Calculated properties

a-Ga-Zn-O (cation ratio Ga:Zn = 2:1), Ga atom (bonded to 5 O at 1.83 to 2.19 Å), undefected host, quenched structure no. 4 by DFT (r2SCAN) (remark: such values missed their lab check; a learned potential made the glass) => quadrupole coupling C_Q of ⁷¹Ga -24.5 MHz, field-gradient asymmetry η 0.36
the gas-phase protolysis PtF6 + (CH3)2NNH2 → Pt(CH3N(CH3)NH)F5 + HF by PBE0-D3(BJ)//ωB97X-D3(BJ) (remark: the same calculation in ωB97M-V missed its lab check on transition metals' reaction enthalpies; strong spin-orbit coupling is left out) => reaction enthalpy at 298 K -413.1 kJ/mol
Ta$_{2}$C [P-3m1, No. 164], interstitial vanadium atom by DFT (r2SCAN) => Bader charge of V -0.40 e, magnetic moment of V 0 μB, relaxation volume 17.1 Å³, shortest V-Ta distance 2.37 Å, shortest V-C distance 2.39 Å
the reaction SiH3N(CH3)2* → SiH2N(CH3)2* + H* on Ni/Si-terminated NiSi(111) precovered with 0.6 iPr-dad per nm², 1.54 nm² cell, iPr-dad: 1,4-diisopropyl-1,4-diazabutadiene by rev-vdW-DF2 => Si-H distance in the transition state (breaking bond) 2.24 Å, magnitude of the transition state's imaginary frequency (rigid slab) 430 cm-1, net Bader charge on the adsorbate in the transition state -0.51 e, zero-point correction to the forward barrier -0.04 eV
Th diffusion along the Ir(111)/Al-terminated α-Al$_{2}$O$_{3}$(0001) coincidence interface, 3:1 coincidence cell, rotation angle 30°, Al$_{2}$O$_{3}$ strained by -1.1% and -1.1% by RPBE (remark: the same calculation in r2SCAN missed its lab check; an idealized interface; the cell's two interfaces act on each other across the thin layer) => energy of the substitutional Th above the most stable state of Th there 0.73 eV, energy of the pair of substitutional Th and a vacancy on Ir sites above the most stable state of Th there 0.00 eV
wurtzite AlN, Hf–vacancy defect pair (Hf$_\text{Al}$–Vac$_\text{Al}$), charge +1, spin 3/2, about Cs symmetry, nucleus: Al with 4 N at 1.87 to 1.89 Å, 1.89 Å from the atom with the most spin, mean of 2 alike by DD-PBE0 on HSE06 geometries (remark: the ground state is unsure) => quadrupole coupling eQVzz/h of ²⁷Al 4.05 MHz, net spin on the atom (in its Voronoi cell) 0.004 electrons
(01-12) InF$_{3}$, ligand transfer F* + AlCl(CH3)2 → CH3* + AlFCl(CH3), which hands CH3 to a top In atom (originally bonded to 6 F), A = 1.17 nm² per surface cell by r²SCAN+rVV10 (remark: not checked against measurements) => energy of the most strongly bound state found (relative to the separated reactants) -3.14 eV, reaction energy (from the most strongly bound state found to the separated products) 2.82 eV
P on Si's site near the interface of SiO2 on the polar faces of 4H-SiC, 0.8 Å into the 4H-SiC from interface 1, the Si face, (0001), of 4H-SiC against SiO2 by TASK (remark: one site in one model; a metastable level in HSE06; the same calculation in HSE06 missed its lab check) => transition level above valence band of 4H-SiC (+1/0) 2.93 eV, transition level above valence band of 4H-SiC (0/-1) 2.24 eV
NH$_{2}$/NH-terminated β-Si$_{3}$N$_{4}$(0001) (6.0 NH$_{2}$/nm², 6.0 NH/nm²), etch step (*N)2Si(OH)2 + H2O(g) + H2O(g) → (*N)Si(OH)3 + *NH + H2O(g) (H2O breaking the Si-N back bond, with a second H2O as the proton's relay; once the site has reacted with 1 H2O; the site also has a dative bond to *NH2), 1.50 nm² slab model by HSE06-D3(BJ)//r²SCAN+rVV10 with a ωB97M-V cluster correction (remark: not checked against measurements) => co-adsorption energy of both molecules before reaction (negative if bound) -1.10 eV
hydrogen-terminated germanium (110) with one Ge-H bond per top-layer atom, etch step (*Ge)(*GeH)2GeH → the surface without it + GeH2(g) (GeH2 leaving, with its neighbour's H), 1.36 nm² slab model by RPBE//r²SCAN+rVV10 (remark: r2SCAN+rVV10 missed its lab check on desorption; for the first to leave a perfect terrace) => reaction energy (to the separated products) 3.23 eV
Ca on Ga's site with added H near the interface of Al2O3 on GaN(0001), depth 3.3 Å in the GaN, Ga-polar (0001) face against Al$_{2}$O$_{3}$, interface 1 by hybrid DFT (HSE06) (remark: one site in one model; its depth differs with its charge; not checked against measurements) => binding energy (positive if bound) relative to a free H atom (charge 0 before and after) 3.97 eV, binding energy (positive if bound) relative to a free H atom (Fermi level at mid-gap of GaN) 3.12 eV, binding energy (positive if bound) relative to a free H atom (Fermi level at the CBM of GaN) 1.52 eV
ordered Hf$_{0.5}$Zr$_{0.5}$O$_{2}$ [Pc, No. 7], Si–Si defect pair (Si$_\text{Hf}$–Si$_\text{Hf}$), polar orthorhombic phase, Hf and Zr in alternate (001) planes, charge +1, spin 1/2, about C1 symmetry, nucleus: Si with 4 O at 1.64 to 1.67 Å, part of the defect, 2.88 Å from the atom with the most spin by hybrid DFT (HSE06) (remark: a lower, rearranged state exists; the isotropic part lacks core polarization) => isotropic ²⁹Si hyperfine coupling a 2.59 MHz, axial ²⁹Si hyperfine coupling b (A∥ = a + 2b) -0.37 MHz
amorphous In-Ga oxide (In:Ga = 1:1), O atom (bonded to 3 In and 1 Ga; to 2 In and 1 Ga without the defect; 2.74 Å from the defect) at interstitial H (charge -1; as H on metal; nearest metals Ga at 1.5 Å, Ga at 1.7 Å, Ga at 2.9 Å, In at 3.0 Å and In at 3.3 Å) by DFT (r2SCAN) (remark: such values missed their lab check; a learned potential made the glass; usually not the lowest form at this charge) => quadrupole coupling C_Q of ¹⁷O 2.15 MHz, field-gradient asymmetry η 0.67
Ir(111) (clean surface), Co atom (bonded to 4 C, and to Ir of the surface) of intact adsorbed dicobalt hexacarbonyl tert-butylacetylene, θ = 0.63 nm⁻² by r²SCAN+rVV10 (remark: partly dissociated, with a bond stretched by over 18%; at best metastable, as a reacted form is lower) => shortest bond length Co-C 1.74 Å, longest bond length Co-C 2.00 Å, bond length Co-Ir (to the surface) 2.56 Å, height above the adsorbate-free surface's top heavy atom 2.1 Å
amorphous indium gallium zinc oxide with an atomic ratio of In:Ga:Zn = 1:2:1, O atom (bonded to 1 Ga and 2 Zn; 2.95 Å from the defect) at an O vacancy holding one H (charge -1; as H on metal; the missing O was bonded to 1 In, 1 Ga and 1 Zn; nearest metals In at 1.6 Å, Zn at 1.9 Å, Ga at 2.1 Å, Ga at 3.1 Å and Ga at 3.3 Å) by LAK on r²SCAN geometries (remark: such values missed their lab check; a learned potential made the glass; it may ionize in a larger cell; metals trap two of the electrons, and in HSE06 such forms are almost never as stable as charge +1; includes a lasting rearrangement of the glass) => quadrupole coupling C_Q of ¹⁷O 5.45 MHz
baddeleyite (ZrO$_{2}$), C–Sr defect pair (C$_\text{O}$–Sr$_\text{Zr}$), defect charge +2, O site with CN = 3, C1 point symmetry by PBEsol at r²SCAN's lattice (remark: the structure may be metastable in r2SCAN) => mean distance from C to 2 O neighbours (for the defect's C) 1.315 Å